Simulation summary

Formula  Symmetry  Method  Orbital moment per Rh atom (M ∥ c) [μ_B]  mL(Ni) with spins along the a direction [μ_B]  mL(Rh) with spins along the a direction [μ_B]
tetragonal CoNiRh₂  P4/mmm  r2SCAN+SOC  0.061  0.054  0.072